Calculations on Ca2TiSnO6 (P4/mmm) with rigid-ion Morse (force field) yield a cell volume per atom of 12.2 Å^3/atom.
With DFT-LDA, we obtain for SnBiSbTe4 (R3m) (remark: doubtful: the gap is so narrow that the bands may be crossed or inverted) a theoretical direct gap E_g,dir of 0.079 eV.
Calculations on a S-for-P substitution in Al2NP (R3m) (-1.5% biaxial strain in the (0001) plane (indexed on the ordered cell), 1 in 7) with DFT (PBEsol) yield a theoretical HOMO-LUMO gap of 0.000 eV.
Calculations on Zn4TeSe3 (P-43m) with DFT-LDA yield a theoretical band gap E_g of 0.91 eV.
With r2SCAN meta-GGA, we obtain for the ScTaO4 (010) surface (C2/c) (film 16.2 angstroms in thickness) a VBM depth below vacuum of 6.94 eV.
Calculations on Mo3CrN4 (P-6m2) with DFT (PBEsol) yield a bulk modulus of 378 GPa.
With SevenNet-l3i5 (machine-learned potential), we obtain for W4Mo (Fmmm) a cell volume per atom of 16.1 Å^3/atom.
With SevenNet-l3i5 (machine-learned potential), we obtain for the (110) surface of Ga4GeS8 (C2/m) (3.5 Å film) (remark: doubtful: the cells may differ in a second way, such as a distortion that only some of them made, so their differences needn't come from the stated change) an E_surf of 0.20 J/m^2.
With DFT (PBEsol), we obtain for neutral antisite In on the Ga sublattice in In2GaPAs2 (Imm2) (supercell of 30 atoms) a theoretical HOMO-LUMO gap of 0.069 eV.
With AM05, we obtain for the MnZn4Se5 (11-20) surface (R3m) (film 8.2 angstroms in thickness) a net magnetization of 0.50 μB per atom.
With PET-OMAD-S (machine-learned potential), we obtain for CuAl3 (P-3m1) a formation energy of -0.03 eV atom⁻¹.
With PET-MAD-S 1.6 (machine-learned potential), we obtain for InSn (Pm-3m) a mixing energy relative to In and Sn in the Im-3m structure of 5.614 meV/atom.
Calculations on a neutral Sc monovacancy in ScCu2AlO4 (P-3m1) (pure-element reservoirs, 32-atom supercell) with r2SCAN meta-GGA yield an E_f of 11.04 eV.
Calculations on the VIrO4 (100) surface (Cmmm) (film 12.6 angstroms in thickness) with DFT-LDA yield a DOS within ~0.2 eV of E_F of 0.791 states/eV per atom.
Calculations on Pb6S5Se (C2/m) with PET-OMat-S (machine-learned potential) yield a Hill shear modulus of 25.31 GPa and a Young's modulus (Voigt–Reuss–Hill average) of 64.73 GPa.
Calculations on Pb4TeS3 (Pm-3m) with DFT (PBEsol) yield a theoretical density of 7.867 g/cm³, an average nearest-neighbor distance of 3.028 Å, a lattice parameter a of 6.057 Å, an average bond length from S to its 6 closest atoms of 3.028 Å and an average bond length from Te to its 6 closest atoms of 3.028 Å.